DFT results

r2SCAN+rVV10 gives NaCl-type thorium nitride a magnetic moment of 0.00 μB per atom.

r2SCAN+rVV10 gives monteponite (cadmium monoxide) a magnetic moment of 0.00 μB per atom.

r2SCAN+rVV10 gives Hf5Pt4Bi (space group Pmmn) a magnetic moment of 0.00 μB per atom.

HSE06+D3 gives AlGaS₃ (space group #166) a magnetic moment of 0.00 μB per atom.

r2SCAN predicts that Sb₂ThU (space group #123) has a magnetic moment of 0.00 μB per atom.

r2SCAN+rVV10 predicts that cubic perovskite CaH₃Ni has a magnetic moment of 0.00 μB per atom.

r2SCAN+rVV10 predicts that LiAsF6 (space group R-3) has a magnetic moment of 0.00 μB per atom.

r2SCAN gives HPtTi (space group #129) (remark: the magnetic order is undecided) a magnetic moment of 0.17 μB per atom.

r2SCAN+D4 predicts that ZnMoO4 (space group P2/c) has a magnetic moment of 0.00 μB per atom.

r2SCAN+rVV10 predicts that As₂HgO₆ (space group #162) has a magnetic moment of 0.00 μB per atom.

r2SCAN predicts that B₃Ba₄KN₆ (space group #166) has a magnetic moment of 0.00 μB per atom.

r2SCAN+rVV10 predicts that F₈HfPb (space group #65) has a magnetic moment of 0.00 μB per atom.

r2SCAN+rVV10 predicts that CsHf₂P₃ (space group #164) has a magnetic moment of 0.00 μB per atom.

r2SCAN predicts that potassium borofluoride (KBF₄) (space group #88) has a magnetic moment of 0.00 μB per atom.

r2SCAN+rVV10 gives Ag2HgO2 (space group I4/mmm) a magnetic moment of 0.00 μB per atom.

r2SCAN+rVV10 gives Mo₂N₃Sr (space group #160) a magnetic moment of 0.00 μB per atom.

r2SCAN gives Cu8Sn2S9 (space group P1) a magnetic moment of 0.00 μB per atom.

r2SCAN gives GdPdTl (space group #189) a magnetic moment of 2.48 μB per atom.

r2SCAN gives zinc-blende silver monoiodide a magnetic moment of 0.00 μB per atom.

r2SCAN+rVV10 gives YOBr (space group P4/nmm) a magnetic moment of 0.00 μB per atom.

r2SCAN gives AlLa₂Ru₂ (space group #64) a magnetic moment of 0.00 μB per atom.

r2SCAN gives thallium(I) metavanadate (TlVO₃) (space group #57) a magnetic moment of 0.00 μB per atom.

r2SCAN predicts that rock-salt europous oxide has a magnetic moment of 3.49 μB per atom. In experiments on it, the saturation moment per atom is 3.4 μB (rock-salt).

r2SCAN predicts that Ti4VTe4 (space group I4/m) has a magnetic moment of 0.00 μB per atom.

r2SCAN gives Co₂Ge₂Hf (space group #139) a magnetic moment of 0.00 μB per atom.

PBE gives IrPa₃ (space group #221) a magnetic moment of 0.00 μB per atom.

PBE gives CaN₃Th₂ (space group #164) a magnetic moment of 0.00 μB per atom.